Computed values

Au3InZr4 [P4/mmm], V_{Au} (q = 0) (site 2 of 3), 32-site supercell, all Δμ = 0 relative to the elemental phases by PET-MAD-S 1.6 (machine-learned potential) => formation enthalpy 2.6 eV
Mg2S7Zn5 [R3m], V_{S} (q = 0) (site 3 of 7), 42-site supercell, all Δμ = 0 relative to the elemental phases by r2SCAN => formation enthalpy 4.4 eV
S2SeTe2Zn5 [Cm], Se_{i} (q = 0), 30-site supercell, all Δμ = 0 relative to the elemental phases by r2SCAN => formation enthalpy 2.0 eV
Mg2Rh2Sr [P4/mbm], V_{Sr} (q = 0), 30-site supercell, all Δμ = 0 relative to the elemental phases by LDA (remark: doubtful: it includes the strain energy of another functional's geometry) => formation enthalpy 1.7 eV
HgZn5S3Se3 [Pmm2], neutral Se vacancy (site 2 of 3), 24-atom cell, from the pure elements by r2SCAN => formation enthalpy 3.5 eV
Al3As7Ga3In [R3m], In_{Ga} (q = 0) (site 1 of 3), 42-site supercell, all Δμ = 0 relative to the elemental phases by r2SCAN => formation enthalpy 0.2 eV
La2O6W [P21/c], H_{i} (q = 0), 36-site supercell, all Δμ = 0 relative to the elemental phases by r2SCAN+D3(BJ) (remark: doubtful: it includes the strain energy of another functional's geometry) => formation enthalpy 0.6 eV
Cr4ScW [F-43m], Sc_{Cr} (q = 0), 24-site supercell, all Δμ = 0 relative to the elemental phases by r2SCAN-L (remark: doubtful: it includes the strain energy of another functional's geometry) => formation enthalpy 1.8 eV